Computed values

clean a-Al2O3 surface, reaction Hf(NEtMe)4 → Hf(NEtMe)3* + NEtMe* (Hf(NEtMe)4 = tetrakis(ethylmethylamido)hafnium), in-plane cell area 1.11 nm², pressure of the gas 10 Pa
functional: transition-state theory on r2SCAN+rVV10
remark: this method missed its lab check on sticking probabilities; an unconfirmed saddle; crowded by its periodic images; includes a rearrangement of the surface; one patch of a glass that a learned potential made; the product can fall back, so it assumes a further step that takes 1 s; with estimated vibrations
log10 of net reaction events per site per second at 150 °C, disregarding competing reactions: -12.8
log10 of net reaction events per site per second at 250 °C, disregarding competing reactions: -10.1
log10 of net reaction events per site per second at 350 °C, disregarding competing reactions: -8.2
log10 of net reaction events per site per second at 450 °C, disregarding competing reactions: -6.9

Ru (0001), bare, reaction Hf(NMe2)4 → C8H23HfN4* + H* (by C-H scission; Hf(NMe2)4 = tetrakis(dimethylamido)hafnium) at a full inhibitor layer of trimethoxy(propyl)silane (bound by Si(nPr)(OMe)3 → SiC6H15O3* + ½ H2; 1.9 per nm²), less one molecule per cell,, in-plane cell area 1.57 nm², pressure of the gas 10 Pa
functional: transition-state theory on rev-vdW-DF2//r2SCAN+rVV10
remark: not checked against measurements; an unconfirmed saddle; assumes that the H is carried off; with estimated vibrations
log10 of net reaction events per site per second at 150 °C, disregarding competing reactions: 4.1
log10 of net reaction events per site per second at 250 °C, disregarding competing reactions: 4.1
log10 of net reaction events per site per second at 350 °C, disregarding competing reactions: 3.6

amorphous Si3N4, surface groups: 4.3 NH2/nm² + 4.3 NH/nm², reaction N-H* + HfCl4 → N-HfCl3* + HCl at a full inhibitor layer of butanoic acid (bound by nPrCOOH + NH2* → C4H7O2* + NH3; 4.3 per nm²), in-plane cell area 1.16 nm², pressure of the gas 10 Pa
functional: transition-state theory on rev-vdW-DF2//r2SCAN+rVV10
remark: not checked against measurements; from a constrained structure, not a true saddle; its edge-sharing tetrahedra may be unusually reactive; one patch of a glass that a learned potential made; the slab has a lower form; the true top may be higher; with estimated vibrations
log10 of net reaction events per site per second at 150 °C, disregarding competing reactions: -7.4
log10 of net reaction events per site per second at 250 °C, disregarding competing reactions: -6.3
log10 of net reaction events per site per second at 350 °C, disregarding competing reactions: -5.6

2×1-reconstructed Ge(100) with both atoms of each dimer terminated by one H apiece, reaction Ge-H* + SiH2Cl2 → Ge-SiH2Cl* + HCl, in-plane cell area 1.28 nm², pressure of the gas 10 Pa
functional: transition-state theory on rev-vdW-DF2//r2SCAN+rVV10
remark: this method missed its lab check on sticking probabilities; with estimated vibrations
log10 of net reaction events per site per second at 150 °C, disregarding competing reactions: -14.7
log10 of net reaction events per site per second at 250 °C, disregarding competing reactions: -11.7
log10 of net reaction events per site per second at 350 °C, disregarding competing reactions: -9.7
log10 of net reaction events per site per second at 450 °C, disregarding competing reactions: -8.2

TiN(111), with a full layer of O in the places of the next N, and H on one O in three, reaction O-H* + Ru(tmm)(CO)3 → O-Ru(CO)3(tmm·H)* (Ru(tmm)(CO)3 = tricarbonyl(trimethylenemethane)ruthenium) at a full inhibitor layer of trimethoxy(propyl)silane (bound by Si(nPr)(OMe)3 + H* → SiC5H13O2* + CH4O; 1.8 per nm²), less one molecule per cell,, 1.62 nm² cell, gas at 10 Pa
functional: transition-state theory on rev-vdW-DF2//r2SCAN+rVV10
remark: not checked against measurements; from a constrained structure, not a true saddle; the product can fall back, so it assumes a further step that takes 1 s; with estimated vibrations
log10 of net reaction events per site per second at 150 °C, disregarding competing reactions: -9.1
log10 of net reaction events per site per second at 250 °C, disregarding competing reactions: -10.0
log10 of net reaction events per site per second at 350 °C, disregarding competing reactions: -10.6

W (110), bare, reaction [C6H13S]* + MoCl5 → Cl* + [C6H13S]MoCl4 at a full inhibitor layer of hexanethiol (bound by HexSH → C6H13S* + ½ H2; 6.1 per nm²), less one molecule per cell,, in-plane cell area 1.48 nm², pressure of the gas 10 Pa
functional: transition-state theory on r2SCAN+rVV10
remark: not checked against measurements; each molecule is taken to wait as the bound ion; from a constrained structure, not a true saddle; the adsorbed precursor is ionized, so this holds only at about one per cell; the reference layer relaxed to a lower form; the top may be a constrained point on the way into the layer; with estimated vibrations
log10 of net reaction events per site per second at 250 °C, disregarding competing reactions: -27.0
log10 of net reaction events per site per second at 400 °C, disregarding competing reactions: -16.3
log10 of net reaction events per site per second at 550 °C, disregarding competing reactions: -9.6

amorphous SiO2 with 4.1 OH/nm², reaction O-H* + MoOCl4 → O-MoOCl3* + HCl at a full inhibitor layer of bis(dimethylamino)dimethylsilane (bound by SiMe2(NMe2)2 + H* → SiC4H12N* + C2H7N; 2.1 per nm²), in-plane cell area 1.45 nm², pressure of the gas 10 Pa
functional: transition-state theory on rev-vdW-DF2//r2SCAN+rVV10
remark: not checked against measurements; one patch of a glass that a learned potential made; the adsorbed precursor is ionized, so this holds only at about one per cell; the slab has a lower form; with estimated vibrations
log10 of net reaction events per site per second at 250 °C, disregarding competing reactions: -6.0
log10 of net reaction events per site per second at 400 °C, disregarding competing reactions: -4.9
log10 of net reaction events per site per second at 550 °C, disregarding competing reactions: -4.2

clean a-HfO2 surface, reaction MoCl5 → MoCl4* + Cl* at a full inhibitor layer of aniline (bound by aniline → C6H6N* + H*; 1.7 per nm²), less one molecule per cell,, in-plane cell area 1.19 nm², pressure of the gas 10 Pa
functional: transition-state theory on r2SCAN+rVV10
remark: not checked against measurements; one patch of a glass that a learned potential made; the product can fall back, so it assumes a further step that takes 1 s; the reference layer relaxed to a lower form; with estimated vibrations
log10 of net reaction events per site per second at 250 °C, disregarding competing reactions: -1.3
log10 of net reaction events per site per second at 400 °C, disregarding competing reactions: -1.0
log10 of net reaction events per site per second at 550 °C, disregarding competing reactions: -0.8

bare Cu(111), reaction C5H7O2* + H2 → Hacac + H* at a full inhibitor layer of acetylacetone (enol) (bound by Hacac → C5H7O2* + ½ H2; 2.7 per nm²), 1.48 nm² cell, gas at 10 Pa
functional: transition-state theory on optB88-vdW//r2SCAN+rVV10
remark: r2SCAN+rVV10 missed its lab check on layers' densities and losses
log10 of net reaction events per site per second at 150 °C, disregarding competing reactions: -4.4
log10 of net reaction events per site per second at 250 °C, disregarding competing reactions: -3.1
log10 of net reaction events per site per second at 350 °C, disregarding competing reactions: -2.2
log10 of net reaction events per site per second at 450 °C, disregarding competing reactions: -1.5

amorphous Ta2O5 with 4.7 OH/nm², reaction [C4H9S]* + MoO2Cl2 → Cl* + [C4H9S]MoO2Cl at a full inhibitor layer of butanethiol (bound by BuSH + OH* → C4H9S* + H2O; 3.1 per nm²), less one molecule per cell,, in-plane cell area 1.27 nm², pressure of the gas 10 Pa
functional: transition-state theory on rev-vdW-DF2//r2SCAN+rVV10
remark: not checked against measurements; one patch of a glass that a learned potential made; the slab has a lower form; with estimated vibrations
log10 of net reaction events per site per second at 250 °C, disregarding competing reactions: 2.8
log10 of net reaction events per site per second at 400 °C, disregarding competing reactions: 2.0
log10 of net reaction events per site per second at 550 °C, disregarding competing reactions: 1.5

Cu2O(100) with bridging OH at an areal density of 5.6/nm², standing in for copper's native oxide, reaction MoO2Br2 → MoO2Br* + Br* (with one of the surface's OH pulled off it and onto the Mo), in-plane cell area 1.43 nm², pressure of the gas 10 Pa
functional: transition-state theory on rev-vdW-DF2//r2SCAN+rVV10
remark: this method missed its lab check on sticking probabilities; an electron probably moves on adsorption; its electronic state is in doubt; the product can fall back, so it assumes a further step that takes 1 s
log10 of net reaction events per site per second at 150 °C, disregarding competing reactions: 3.4
log10 of net reaction events per site per second at 250 °C, disregarding competing reactions: 0.3
log10 of net reaction events per site per second at 350 °C, disregarding competing reactions: -1.9
log10 of net reaction events per site per second at 450 °C, disregarding competing reactions: -3.5

2×1-reconstructed Si(100) with both atoms of each dimer terminated by one Cl apiece, reaction Cl* + Si2H6 → H* + SiH2(SiH3)Cl, in-plane cell area 1.18 nm², pressure of the gas 10 Pa
functional: transition-state theory on r2SCAN+rVV10
remark: this method missed its lab check on sticking probabilities; a lower, reacted state exists
log10 of net reaction events per site per second at 150 °C, disregarding competing reactions: -16.3
log10 of net reaction events per site per second at 250 °C, disregarding competing reactions: -13.1
log10 of net reaction events per site per second at 350 °C, disregarding competing reactions: -10.9
log10 of net reaction events per site per second at 450 °C, disregarding competing reactions: -9.2